Computed values

* Pb3ZrTi2O9 (space group Pmm2), N substituting for O (site 2 of 6), 5.56% N: GGA-PBEsol (remark: doubtful: the moment doesn't fit the electron count, so bands are partly filled on this k-mesh) computed largest energy gap near the Fermi level 1.723 eV, computed gap between the highest occupied and lowest unoccupied levels 0.000 eV
* AgNaN2O4 (space group Cm), carbon substitutional on nitrogen (C_N) (site 2 of 2), x_C = 12.5%: GGA-PBEsol total spin magnetic moment of the cell 1 Bohr magnetons, max. atomic spin moment m_s 0.510 Bohr magnetons
* In2Al2Se3Te3 (space group Pm), sheet, 1 layer: PBE+D3(BJ) avg. NN distance r_NN 2.605 Å, separation of the outermost nuclei along the surface normal 6.974 Å, cell parameter a 3.918 Å, b-axis lattice constant 7.014 Å
* NbTaN2 (space group Imm2), (100) slab, thickness t = 8.9 Å: r²SCAN electronic DOS in a window of about ±0.2 eV centered on the Fermi energy 0.458 states/eV per atom
* HfSi2 (space group Fddd), (100) slab, thickness t = 5.0 Å: GGA-PBE electronic DOS in a window of about ±0.2 eV centered on the Fermi energy 0.436 states/eV per atom
* GeBiSbTe4 (space group R3m), neutral germanium self-interstitial (Ge_i), 28-site supercell, all Δμ = 0 relative to the elemental phases: r2SCAN+rVV10 E_form 2.00 eV
* h-WO3 (space group P6/mmm), (11-20) slab, thickness t = 4.9 Å: GGA-PBE (remark: doubtful: it includes the strain energy of another functional's geometry) surface energy σ 1.88 J/m^2
* Fe6PtPd (space group P4/mmm): GGA-PBE electronic DOS in a window of about ±0.4 eV centered on the Fermi energy 1.086 states/eV per atom, electron spin polarization in an energy window around E_F -59.52 %, max. atomic spin moment m_s 2.732 Bohr magnetons
* NbFeBa2O6 (space group Amm2), neutral barium vacancy (V_Ba), 30-atom host supercell: GGA-PBE (remark: not the ground state) electronic DOS in a window of about ±0.4 eV centered on the Fermi energy 0.133 states/eV per atom, electron spin polarization in an energy window around E_F -0.09 %, total spin magnetic moment of the cell 12.9 Bohr magnetons, max. atomic spin moment m_s 3.476 Bohr magnetons
* zinc-blende InSb (space group F-43m), (110) surface, 11.5 Å film: optB88-vdW electron affinity (EA) 3.98 eV; vs experiment: electron affinity = 4.59 eV (single crystal, (110) face, photoelectric threshold minus gap)
* CrB-type ScSi (space group Cmcm), (001) slab, thickness t = 12.7 Å: PET-MAD-S 1.6 (machine-learned potential) surface energy σ 1.48 J/m^2
* trigonal ZrLi2F6, (10-10) slab, thickness t = 12.9 Å: GGA-PBEsol ionization potential (IP) 8.79 eV